Calculated properties

Cu₃NiTe₄ in P4̄3m, fixed Cu₃ZnTe₄ cell; DFT-r2SCAN; N(E) within ~0.2 eV of EF: 0.636 states/eV per atom